DFT results

formula	system	functional	remark	result
amorphous In-Ga-Zn oxide (In:Ga:Zn = 2:3:1)	O atom (bonded to 3 In and 1 Zn; 3.70 Å from the defect) at an O vacancy holding one H (charge +1; as H on metal; the missing O was bonded to 3 In and 1 Ga; nearest metals In at 2.3 Å, In at 2.4 Å, Ga at 2.4 Å, In at 2.5 Å and Ga at 2.8 Å)	HSE06 on r²SCAN geometries	such values missed their lab check; a learned potential made the glass	quadrupole coupling C_Q of ¹⁷O -1.49 MHz
a-InGaO (In:Ga = 1:5)	O atom (bonded to 1 In and 2 Ga; 3.49 Å from the defect) at interstitial H (charge +1; as a hydroxyl; nearest metals Ga at 2.4 Å, Ga at 2.5 Å, Ga at 2.7 Å, Ga at 2.7 Å and In at 3.5 Å)	LAK on r²SCAN geometries	such values missed their lab check; a learned potential made the glass; includes a lasting rearrangement of the glass	quadrupole coupling C_Q of ¹⁷O 4.48 MHz
a-InGaZnO (In:Ga:Zn = 3:2:1)	O atom (bonded to 3 In and 1 Ga; 2.82 Å from the defect) at an O vacancy (charge +2; the missing O was bonded to 4 In; nearest metals In at 2.4 Å, In at 2.4 Å, In at 2.6 Å, In at 2.7 Å and Ga at 3.3 Å)	DFT-r2SCAN	such values missed their lab check; a learned potential made the glass; includes a lasting rearrangement of the glass	quadrupole coupling C_Q of ¹⁷O 1.77 MHz; field-gradient asymmetry η 0.68
amorphous In-Ga-Zn oxide (In:Ga:Zn = 1:4:1)	O atom (bonded to 2 In and 1 Ga; to 1 In and 2 Ga without the defect; 2.34 Å from the defect) at an O vacancy (charge +2; the missing O was bonded to 2 In and 1 Ga; nearest metals In at 2.3 Å, Ga at 2.7 Å, In at 2.8 Å, Ga at 3.1 Å and Ga at 3.3 Å)	LAK on r²SCAN geometries	such values missed their lab check; a learned potential made the glass	quadrupole coupling C_Q of ¹⁷O 3.66 MHz